Computed values

| Formula | Space group | Case | Theory | Result | measured |
|---|---|---|---|---|---|
| InGaNAs | P3m1 | - | DFT-PBE | density of states within about 0.2 eV of the Fermi energy 0.306 states/eV per atom | - |
| rutile titania | - | - | PBEsol0 | calculated lowest direct band-gap energy E_dir 3.967 eV | smallest direct gap 3.2 eV (rutile) |
| S1 Se2 Te1 W2 | P3m1, no. 156 | P3m1 ordered phase, 5% dissimilar pairs | r2SCAN+D3(BJ) | energy difference ΔE with respect to the P3m1 arrangement having 0% dissimilar-atom pairs 0.762 meV per atom | - |
| antiperovskite La3AlC | - | (001) biaxial strain, ε = -1.5% | PET-MAD-S 1.6 (machine-learned potential) | ΔE vs. the undeformed cell 6.084 meV per atom; average of the two in-plane principal stresses (tension taken as positive) -2.402 GPa | - |
| Al1 In1 N3 Y1 | Imm2, no. 44 | - | GLLB-SC | calculated lowest direct band-gap energy E_dir 2.746 eV | - |
| B1 In1 Sb2 | R3m, no. 160 | at a pressure of 2 GPa | DFT-PBE | Fermi-surface average of vF 7.291 10⁵ m/s | - |
| Lu1 O7 Sc1 Si2 | C2, no. 5 | (010) biaxial strain, ε = -0.8% | B3LYP | calculated lowest direct band-gap energy E_dir 7.067 eV | - |
| Pt1 Sn1 Te4 | P2/m, no. 10 | ε_[010] = +2.4%, uniaxial | LDA (VWN) | density of states within about 0.2 eV of the Fermi energy 0.379 states/eV per atom | - |